Relaxed structures from a DFT study of Na on C's site in SiC (P63mc)

They can include metastable forms and reference structures, such as a clean host or a free molecule. Learned potentials proposed many of the starting structures, and made any amorphous part.

A periodic cell (C47NaSi48, charge -2, net moment 1 μB), relaxed in DD-RSH-CAM with forces of up to 0.10 eV/Å left:
96
Lattice="0 0 10.0772 9.2335 5.3309 0 0 10.6619 0" pbc="T T T"
Si 4.619 2.681 0.007
Si 0.004 5.34 0.001
Si 3.08 5.338 0.008
Si 1.538 8.006 0.001
Si 4.62 8.014 0.012
Si 6.158 10.671 0.012
Si 0.022 1.821 1.666
C 1.624 2.721 1.88
C 4.632 2.677 1.896
C 0.004 5.331 1.887
C 3.087 5.35 1.895
C 6.157 5.346 1.891
C 1.547 7.998 1.89
C 4.613 8.009 1.9
C 7.64 8.043 1.896
C 0.005 10.611 1.865
C 3.085 10.678 1.888
C 6.157 10.68 1.898
C 7.699 13.324 1.888
Si 3.092 1.796 2.539
Si 1.549 4.457 2.535
Si 4.616 4.453 2.528
Si 0.006 7.106 2.518
Si 3.081 7.119 2.537
Si 6.149 7.129 2.538
Si 1.55 9.771 2.51
Si 4.622 9.786 2.528
Si 7.691 9.789 2.538
Si 6.162 12.45 2.537
Si 7.688 15.09 2.503
Na 9.061 6.411 3.935
C 3.111 1.796 4.424
C 1.551 4.487 4.419
C 4.62 4.457 4.418
C 7.657 4.451 4.394
C 0.008 7.088 4.391
C 3.079 7.12 4.427
C 6.143 7.133 4.43
C 1.59 9.782 4.387
C 4.62 9.79 4.419
C 7.678 9.843 4.425
C 6.169 12.46 4.426
Si 4.632 2.683 5.042
Si 0.008 5.347 5.033
Si 3.085 5.35 5.042
Si 6.154 5.354 5.041
Si 4.61 8.014 5.044
Si 3.086 10.689 5.034
Si 6.146 10.697 5.044
Si 1.521 2.704 5.064
Si 1.515 7.992 5.075
Si 7.661 8.105 5.125
Si 7.737 13.326 5.078
Si 0.017 9.874 5.384
C 4.62 2.678 6.93
C 3.089 5.337 6.929
C 6.155 5.339 6.922
C 0.004 5.353 6.921
C 4.622 8.011 6.932
C 3.08 10.668 6.919
C 6.146 10.674 6.933
C 1.556 2.699 6.963
C 9.231 5.375 7.024
C 1.584 7.971 6.969
C 7.67 8.042 6.995
C 7.656 13.304 6.972
Si 0.003 8.847 7.542
Si 1.554 0.915 7.552
Si 0.006 3.581 7.56
Si 3.092 3.572 7.563
Si 6.154 3.557 7.572
Si 1.558 6.215 7.576
Si 4.617 6.236 7.56
Si 7.683 6.246 7.557
Si 3.088 8.888 7.573
Si 6.137 8.912 7.584
Si 7.685 11.549 7.575
Si 4.616 11.567 7.562
C 0.007 3.606 9.426
C 3.102 3.575 9.447
C 7.657 6.215 9.425
C 0.007 8.873 9.449
C 1.585 11.547 9.424
C 6.16 3.567 9.466
C 1.545 6.223 9.468
C 4.614 6.239 9.458
C 3.084 8.898 9.467
C 6.141 8.909 9.463
C 4.627 11.568 9.459
C 7.696 11.554 9.467
Si 0.004 0.035 10.034
Si 1.53 2.669 10.047
Si 6.149 5.345 10.074
Si 7.723 7.994 10.056
Si 3.091 10.676 10.074
Si 7.706 13.336 10.075

A periodic cell (C47NaSi48, net moment 1 μB), relaxed in DD-RSH-CAM:
96
Lattice="0 0 10.0772 9.2335 5.3309 0 0 10.6619 0" pbc="T T T"
Si 6.164 5.335 0.008
Si 1.554 7.997 0.007
Si 4.627 8.009 0.01
Si 7.712 8.008 0.004
Si 0.019 10.67 0.005
Si 6.164 10.674 0.007
Si 7.711 13.33 0.01
C 1.625 2.715 1.828
C 0.038 0.031 1.917
C 0.022 5.339 1.869
C 6.181 5.345 1.894
C 3.113 5.353 1.871
C 1.565 8.003 1.891
C 4.644 8.011 1.897
C 7.741 8.012 1.917
C 3.096 10.677 1.869
C 6.174 10.68 1.891
C 4.654 13.347 1.871
C 7.721 13.343 1.897
Si 0.129 1.851 2.471
Si 1.574 4.481 2.485
Si 4.64 4.455 2.513
Si 7.72 4.461 2.526
Si 0.023 7.109 2.513
Si 3.104 7.121 2.526
Si 6.185 7.121 2.526
Si 1.568 9.781 2.515
Si 4.629 9.793 2.513
Si 7.715 9.795 2.515
Si 3.128 12.45 2.484
Si 6.18 12.455 2.526
C 4.625 4.447 4.408
C 7.673 4.439 4.411
C 1.561 4.478 4.377
C 0.013 7.079 4.397
C 3.094 7.098 4.415
C 6.142 7.091 4.411
C 1.619 9.737 4.386
C 4.6 9.799 4.397
C 7.703 9.86 4.386
C 3.119 12.44 4.377
C 6.154 12.457 4.415
Si 1.618 2.712 4.92
Si 4.637 2.68 5.03
Si 0.014 5.329 5.034
Si 3.102 5.342 5.03
Na 8.577 6.728 4.953
Si 3.083 10.674 5.033
Si 6.141 5.322 5.054
Si 1.555 7.945 5.059
Si 4.596 8.028 5.064
Si 6.12 10.702 5.059
Si 7.712 13.293 5.064
Si 7.02 8.447 5.315
Si 0.054 9.85 5.316
C 1.512 2.65 6.84
C 4.614 2.671 6.912
C 0.001 5.327 6.923
C 3.081 5.325 6.912
C 6.154 5.33 6.938
C 3.075 10.664 6.923
C 9.224 5.326 6.985
C 1.564 7.968 6.956
C 4.589 7.99 6.955
C 7.686 7.991 6.985
C 6.143 10.697 6.955
C 7.675 13.306 6.956
Si 1.538 0.892 7.539
Si 0.003 3.551 7.539
Si 3.075 3.552 7.507
Si 1.553 6.204 7.566
Si 4.609 6.224 7.566
Si 7.684 6.212 7.599
Si 0.002 8.84 7.574
Si 3.074 8.879 7.575
Si 6.118 8.908 7.575
Si 7.688 11.549 7.575
Si 4.611 11.569 7.566
Si 6.156 14.206 7.566
C 1.55 0.904 9.436
C 0.019 3.555 9.436
C 3.096 3.564 9.407
C 1.554 6.219 9.454
C 4.631 6.23 9.457
C 7.705 6.224 9.477
C 0.016 8.881 9.477
C 3.087 8.897 9.464
C 6.161 8.899 9.477
C 4.625 11.562 9.454
C 7.71 11.551 9.464
C 6.173 14.222 9.457
Si 1.57 2.683 10.034
Si 4.63 2.677 10.061
Si 0.016 5.332 10.066
Si 3.094 5.337 10.061
Si 3.087 10.675 10.066

A periodic cell (C47NaSi48, charge -3), relaxed in DD-RSH-CAM:
96
Lattice="0 0 10.0772 9.2335 5.3309 0 0 10.6619 0" pbc="T T T"
Si 4.626 2.672 0.007
Si 3.09 5.332 0.006
Si 1.544 8.006 0
Si 6.168 10.658 0
Si 0.053 1.806 1.734
C 1.647 2.725 1.872
C 0.02 5.327 1.873
C 6.165 5.334 1.88
C 3.099 5.35 1.893
C 1.558 7.998 1.889
C 4.618 8.01 1.886
C 7.655 8.031 1.895
C 0.012 10.607 1.896
C 3.087 10.677 1.873
C 6.168 10.675 1.888
C 4.645 13.332 1.894
C 7.709 13.319 1.887
Si 4.625 4.445 2.526
Si 1.564 4.456 2.537
Si 0.02 7.102 2.516
Si 3.091 7.12 2.547
Si 6.142 7.119 2.508
Si 1.557 9.776 2.52
Si 4.624 9.791 2.516
Si 7.708 9.785 2.52
Si 6.175 12.44 2.547
Si 3.104 12.45 2.538
Si 7.699 15.085 2.508
Na 8.549 6.711 4.091
C 4.622 4.443 4.416
C 7.658 4.444 4.388
C 1.575 4.474 4.416
C 0.025 7.078 4.387
C 3.102 7.126 4.432
C 6.141 7.073 4.388
C 1.624 9.767 4.378
C 4.607 9.807 4.387
C 7.734 9.846 4.378
C 6.184 12.445 4.432
C 3.124 12.451 4.416
Si 1.487 2.634 5.01
Si 0.036 5.33 5.022
Si 6.145 5.323 5.043
Si 3.094 5.352 5.037
Si 3.096 10.69 5.022
Si 4.644 13.327 5.037
Si 1.525 7.995 5.07
Si 4.655 8.051 5.076
Si 6.152 10.646 5.07
Si 7.762 13.329 5.075
Si 7.091 8.396 5.328
Si 0.046 9.936 5.327
C 1.579 2.687 6.944
C 4.627 2.676 6.926
C 0.01 5.341 6.917
C 3.095 5.331 6.926
C 6.163 5.333 6.924
C 3.094 10.662 6.917
C 0.017 0.029 7.014
C 1.583 7.968 6.965
C 4.593 7.985 6.965
C 7.731 7.992 7.014
C 6.155 10.712 6.965
C 7.676 13.31 6.964
Si 1.566 0.912 7.548
Si 0.037 3.561 7.548
Si 0.015 8.856 7.519
Si 6.14 8.909 7.518
Si 3.098 3.563 7.551
Si 1.564 6.211 7.569
Si 4.616 6.227 7.566
Si 7.706 6.223 7.563
Si 3.085 8.88 7.578
Si 4.625 11.573 7.569
Si 7.696 11.555 7.578
Si 6.165 14.207 7.567
C 0.022 3.597 9.422
C 3.11 3.57 9.442
C 7.67 6.203 9.431
C 0.016 8.877 9.446
C 6.158 8.9 9.445
C 1.589 11.544 9.423
C 1.558 6.221 9.463
C 4.625 6.228 9.461
C 3.089 8.896 9.468
C 4.63 11.563 9.463
C 7.712 11.551 9.467
C 6.17 14.215 9.461
Si 0.014 0.041 10.058
Si 1.536 2.662 10.051
Si 0.019 5.335 10.071
Si 6.16 5.331 10.069
Si 4.637 8.014 10.074
Si 7.739 7.985 10.057
Si 3.093 10.673 10.071
Si 7.722 13.333 10.074

A periodic cell (C47NaSi48, charge +1, net moment 2 μB), relaxed in DD-RSH-CAM:
96
Lattice="0 0 10.0772 9.2335 5.3309 0 0 10.6619 0" pbc="T T T"
Si 1.538 2.64 0.001
Si 0 5.32 0.001
Si 3.08 5.32 0.003
Si 6.153 10.65 0.002
Si 4.626 13.312 0
C 9.232 15.902 1.826
C 1.528 2.617 1.913
C 3.075 5.301 1.887
C 6.155 5.309 1.866
C 7.701 7.947 1.911
C 1.537 7.958 1.86
C 4.608 7.972 1.881
C 3.076 10.64 1.866
C 6.157 10.631 1.887
C 9.232 10.63 1.891
C 4.624 13.302 1.881
C 7.694 13.289 1.861
Si 1.536 4.409 2.511
Si 4.622 4.42 2.501
Si 9.229 6.967 2.466
Si 3.07 7.081 2.504
Si 6.141 7.08 2.502
Si 1.551 9.724 2.474
Si 7.692 9.738 2.511
Si 4.608 9.751 2.502
Si 3.087 12.411 2.502
Si 6.16 12.41 2.504
Si 9.231 12.412 2.501
Si 7.678 15.056 2.475
C 4.634 4.439 4.391
C 1.538 4.461 4.403
C -0.001 7.096 4.397
C 3.052 7.107 4.395
C 6.073 7.059 4.382
C 1.56 9.74 4.368
C 4.599 9.769 4.392
C 7.694 9.788 4.402
C 3.158 12.393 4.381
C 6.184 12.431 4.396
C 7.671 15.068 4.369
Si 9.232 15.893 4.913
Na 0.005 2.5 4.993
Si 6.158 5.314 5.029
Si 3.113 5.355 5.046
Si 1.531 7.976 5.023
Si 4.544 8.002 5.041
Si 3.075 10.646 5.028
Si 6.121 10.684 5.046
Si 9.232 10.677 5.046
Si 4.691 13.333 5.039
Si 7.702 13.303 5.022
Si 2.254 3.012 5.29
Si 6.985 8.335 5.289
C -0.001 0.04 6.835
C 0 5.333 6.926
C 3.083 5.35 6.938
C 6.154 5.329 6.913
C 1.534 7.997 6.904
C 4.593 7.993 6.937
C 3.078 10.661 6.913
C 6.15 10.68 6.937
C 4.641 13.323 6.937
C 7.699 13.328 6.903
C 1.549 2.677 6.966
C 7.687 8.005 6.968
Si 7.69 6.214 7.535
Si 0 8.89 7.507
Si 1.545 11.547 7.533
Si 0.002 3.577 7.589
Si 3.12 3.578 7.595
Si 1.542 6.226 7.559
Si 4.618 6.225 7.565
Si 3.065 8.882 7.556
Si 6.116 8.907 7.592
Si 4.618 11.555 7.565
Si 7.693 11.556 7.559
Si 6.172 14.213 7.556
C 1.539 6.202 9.447
C 7.7 6.202 9.429
C 0.001 8.869 9.402
C 3.074 8.873 9.443
C 1.534 11.534 9.428
C 7.696 11.533 9.448
C 6.162 14.203 9.444
C 0.001 3.54 9.466
C 3.086 3.542 9.479
C 4.621 6.208 9.452
C 6.149 8.874 9.477
C 4.615 11.538 9.452
Si -0.001 10.629 10.029
Si 6.158 5.316 10.059
Si 1.535 7.98 10.051
Si 4.608 7.982 10.076
Si 7.694 7.971 10.076
Si 3.075 10.648 10.059
Si 7.698 13.311 10.051
